DFT results

Calculations on the neutral point defect W_Zn in cubic double perovskite Ba2ZnWO6 (40-atom supercell, elemental reference states) with PBEsol yield an E_f of 1.00 eV.
With PBE, we obtain for the neutral point defect V_Cd (site 6 of 6) in Cd6TeS3Se2 (Cm, no. 8) (36-atom supercell, elemental reference states) an E_f of 3.37 eV.
Calculations on the neutral point defect V_W in TaWC2 (P-6m2, no. 187) (32-atom supercell, elemental reference states) with PBEsol yield an E_f of 2.77 eV.
With r²SCAN, we obtain for the neutral point defect V_Co in full-Heusler MnCo2Si (32-atom supercell, elemental reference states) (remark: doubtful: it includes the strain energy of another functional's geometry) an E_f of 1.18 eV.